First-principles data

According to HSE06-D3(BJ)//r²SCAN+rVV10 with a ωB97M-V cluster correction, the etch step (*O)2SiF2 + H2S(g) → (*O)SiF2(SH) + *OH (H2S breaking the Si-O back bond; once the site has reacted with 1 HF) on a-SiO₂ with 4.1 surface OH sites per nm² (at the Si atom initially bonded to two F (1.57, 1.58 Å) and two O (1.60, 1.61 Å), 1.61 Å bond cleaved, 1.45 nm² surface cell) (remark: r2SCAN+rVV10 missed its lab check on barriers; one patch of a glass that a learned potential made; one site of one small amorphous model; the surface is metastable, as it has a lower form) has an E(TS) − E(adsorbed reactants) of 1.89 eV, a transition-state energy minus the sum of the isolated reactant energies of 1.47 eV and a reverse activation barrier of 1.14 eV.
According to ωB97M-V//PBE0-D3(BJ), the gas-phase reaction SiH2Me2 + NH3 → SiHMe2(NH2) + H2 (remark: not checked against measurements; the barrier from the reactants' complex may be much higher) has a ΔH‡ (298 K), one step, relative to separated reactants of 166.3 kJ/mol, a single-step Gibbs energy of the transition state relative to separated reactants at 298 K and 1 bar of 208 kJ/mol, a single-step Gibbs energy of the transition state relative to separated reactants at 500 K and 1 bar of 238 kJ/mol and a single-step Gibbs energy of the transition state relative to separated reactants at 700 K and 1 bar of 267 kJ/mol.
At the r²SCAN+rVV10 level, a short-circuited SrRuO₃/BaTiO₃/SrRuO₃ (001) capacitor with a tetragonal P4mm film and RuO₂-terminated electrodes (17 cation planes thick, ending in BaO, cubic perovskite SrRuO3 strained to fit the film, abrupt single-domain model, with Pb in place of all the outermost cations at its top interface, polarized away from the top interface) (remark: not checked against measurements; a band edge is near the Fermi level in r2SCAN+rVV10, so carriers may spill into the film) shows a zero-field out-of-plane polarisation of the structure at the centre of the film of 24.9 μC/cm2 and an electric flux density at the center of the film of 23.9 μC/cm2.
According to r²SCAN ΔSCF on r²SCAN+rVV10 geometries, a Se atom (in HSe; bonded to H, and to 3 Ru of the surface) of reacted H2Se (split into HSe (on Ru) and H (on Ru)) on Ru(0001)-p(2×2)-O (θ = 1/4, hcp sites) (adsorbate coverage of 0.99 per nm²) (remark: not checked against measurements; other products may be lower) has a Se 3d5/2 binding energy shift relative to Se bonded to 2 H in gas-phase H₂Se, with the work function of the adsorbate-free surface added of -2.64 eV, an initial-state Se 3d5/2 CLS vs Se bonded to 2 H in H₂Se(g), after adding Φ of the adsorbate-free surface of 1.30 eV and a core-hole screening part of ΔEB(Se 3d5/2) relative to Se coordinated by 2 H in H₂Se(g), with the adsorbate-free work function Φ added of -3.94 eV.
At the r2SCAN level, one extra H2O molecule (intact or dissociated into two OH groups) in amorphous In-Ga-Zn-O (In:Ga:Zn = 1:4:1) (at a site beside a void where it rests at charge 0 as two hydroxyls, with O bonded to Ga at 2.01 Å, In at 2.11 Å, and O bonded to Ga at 1.93 Å, In at 2.33 Å) (remark: a learned potential made the glass; not checked against measurements, and a related check on crystals missed; one site in one model) shows a ΔE(molecule → 2 OH) of -0.57 eV.
According to ωB97M-V//r²SCAN+rVV10, the reaction Ge2H5* → GeH* + GeH4(g) (elimination from an adsorbed fragment; the group's GeH3 leaves with one of its own H atoms) at the two atoms of one dimer (Ge-Ge2H5 and Ge-H) on otherwise H-covered Si(001)-2×1 (2.36 nm² cell) (remark: not checked against measurements; the saddle covers only part of the step) has an activation energy from the start of the reaction path of 1.61 eV, an Eb,rev from an intermediate state of 0.26 eV and an energetic span δE, max(Ej − Ei) with state j after state i, desorption included of 1.71 eV.
At the optB88-vdW//r²SCAN+rVV10 level, the reaction C2H5O* → C2H4 + O* + H* at a full inhibitor layer of ethanol (bound by EtOH + OH* → C2H5O* + H2O; 4.7 per nm²) on amorphous Ta₂O₅ film surface with an areal OH density of 4.7/nm² (cell footprint 1.27 nm²) (remark: r2SCAN+rVV10 missed its lab check on layers' densities and losses; one patch of a glass that a learned potential made; the slab has a lower form) shows an activation energy Ea of 1.98 eV, a reaction energy ΔE, products in the adsorbed state of 1.40 eV, an energy of reaction to the separated products of 1.79 eV and an energy cost of desorbing the volatile by-product of 0.39 eV.
According to r²SCAN+rVV10 on r²SCAN geometries, one excess Mo atom in hydrogenated a-SiCN at 39 at.% H (mean of per-cell minimum-energy sites) (remark: not checked against measurements; the glass is a bond-switching model) has a transition level ε(+2/+1) measured from the VBM of 0.49 eV and a transition level ε(+1/0) measured from the VBM of 1.15 eV.